hydroxylated monoclinic HfO2(001), with 7.6 bridging OH per nm², O atom (bonded to C) of intact adsorbed CO, coverage 0.95 per nm² / r2SCAN ΔSCF on r2SCAN+rVV10 geometries (remark: its lab check passed, but had no case like this; less sure, as electrons probably drifted into a level that the hole pulls down) / O 1s binding energy (referenced to the vacuum level of the adsorbate-free surface, calibrated to one measured line) 540.45 eV / EB(O 1s) − EB(substrate O 1s) 5.15 eV / final-state term of ΔEB(O 1s) relative to the substrate peak 1.42 eV